First-principles data

[r2SCAN+rVV10] (-111) surface of monoclinic HfO2, hydroxylated with 2.3 terminal and 2.3 bridging OH plus 2.3 H2O per nm², reaction O-H* + WF6 → O-WF5* + HF (first ligand exchange), periodic cell with a 1.31 nm² cross section (remark: so low a frequency is only rough): lower bound on the transition state's imaginary frequency = 75 cm-1
[r2SCAN+rVV10] clean bixbyite-type In2O3(111), etch step *InCl2 + HCl(g) → *InCl2-Cl + H (on 1 O) (HCl splitting its H-Cl bond; once the site has reacted with 2 HCl), periodic slab with a lateral area of 1.78 nm² (remark: the reference surface relaxed to a lower form; so low a frequency is only rough): lower bound on the transition state's imaginary frequency = 67 cm-1
[r2SCAN+rVV10] fluorinated wurtzite ZnO(10-10) slab with 11.9 F per nm² of surface, etch step *ZnF + HF(g) → *ZnF-F + H (on 1 O), where F is shared with Zn and Zn (HF splitting its H-F bond), one Zn whose initial neighbour distances are O 1.88, O 1.93, O 1.99, F 2.05 Å, in a 1.34 nm² cell (remark: the saddle covers only a later part of the step; the surface is metastable, as it has a lower form; so low a frequency is only rough): lower bound on the transition state's imaginary frequency = 46 cm-1